Computed values

Q: What does r²SCAN+rVV10 give for a freestanding HfO2 membrane with (100) faces and 6 cation layers, derived from the polar oIII polymorph (Pca2_1) (polar axis c, 1×2 cell, bare, 1 Zr for Hf per 51 Å² cell, dopants in the middle layers) (remark: not checked against measurements)?
A: The solution energy (taking up monoclinic ZrO2 and giving off monoclinic HfO2) is -0.018 eV per Zr and the size of the change in the vacuum-level discontinuity caused by doping is 0.03 eV.